- amorphous Ta<sub>2</sub>O<sub>5</sub>-SiO<sub>2</sub> (molar ratio 63.9:36.1): r2SCAN+rVV10 (remark: a learned potential made the glass) Cahill-Pohl minimum thermal conductivity at 300 K 0.77 W/(m K), Cahill-Pohl minimum thermal conductivity at high temperature 0.83 W/(m K), longitudinal speed of sound 4.08 km/s, transverse speed of sound 2.30 km/s
- amorphous Si<sub>0.66</sub>Zr<sub>0.19</sub>La<sub>0.15</sub>O<sub>1.06</sub>N<sub>0.57</sub>: r2SCAN+rVV10 (remark: a learned potential made the glass) Cahill-Pohl minimum thermal conductivity at 300 K 1.1 W/(m K), Cahill-Pohl minimum thermal conductivity at high temperature 1.3 W/(m K), longitudinal speed of sound 6.17 km/s, transverse speed of sound 3.43 km/s
- amorphous B<sub>0.37</sub>C<sub>0.08</sub>N<sub>0.25</sub>H<sub>0.3</sub> (2.038 g/cc): r2SCAN+rVV10 (remark: a learned potential made the glass) Cahill-Pohl minimum thermal conductivity at 300 K 1.9 W/(m K), Cahill-Pohl minimum thermal conductivity at high temperature 3.2 W/(m K), longitudinal speed of sound 10.1 km/s, transverse speed of sound 5.66 km/s
- amorphous Zr<sub>0.79</sub>La<sub>0.21</sub>O<sub>1.6</sub>N<sub>0.2</sub>: r2SCAN+rVV10 (remark: a learned potential made the glass) Cahill-Pohl minimum thermal conductivity at 300 K 0.97 W/(m K), Cahill-Pohl minimum thermal conductivity at high temperature 1.1 W/(m K), longitudinal speed of sound 5.47 km/s, transverse speed of sound 2.88 km/s
- amorphous HfO<sub>2</sub>-Ta<sub>2</sub>O<sub>5</sub>-BaO (molar ratio 67.5:20.5:12): r2SCAN+rVV10 (remark: a learned potential made the glass) Cahill-Pohl minimum thermal conductivity at 300 K 0.82 W/(m K), Cahill-Pohl minimum thermal conductivity at high temperature 0.89 W/(m K), longitudinal speed of sound 4.29 km/s, transverse speed of sound 2.32 km/s
- amorphous La<sub>2</sub>O<sub>3</sub>-SiO<sub>2</sub>-Al<sub>2</sub>O<sub>3</sub> (molar ratio 28.7:52.9:18.4): r2SCAN+rVV10 (remark: a learned potential made the glass) Cahill-Pohl minimum thermal conductivity at 300 K 0.89 W/(m K), Cahill-Pohl minimum thermal conductivity at high temperature 1.0 W/(m K), longitudinal speed of sound 5.08 km/s, transverse speed of sound 2.65 km/s
- amorphous Si<sub>0.4</sub>Al<sub>0.31</sub>Hf<sub>0.29</sub>O<sub>0.94</sub>N<sub>0.6</sub>: r2SCAN+rVV10 (remark: a learned potential made the glass) Cahill-Pohl minimum thermal conductivity at 300 K 1.2 W/(m K), Cahill-Pohl minimum thermal conductivity at high temperature 1.4 W/(m K), longitudinal speed of sound 6.38 km/s, transverse speed of sound 3.45 km/s
- amorphous Nb<sub>2</sub>O<sub>5</sub>-SiO<sub>2</sub>-Ta<sub>2</sub>O<sub>5</sub> (molar ratio 57.4:36.1:6.6): r2SCAN+rVV10 (remark: a learned potential made the glass; the cells have voids) Cahill-Pohl minimum thermal conductivity at 300 K 0.85 W/(m K), Cahill-Pohl minimum thermal conductivity at high temperature 0.93 W/(m K), longitudinal speed of sound 4.66 km/s, transverse speed of sound 2.67 km/s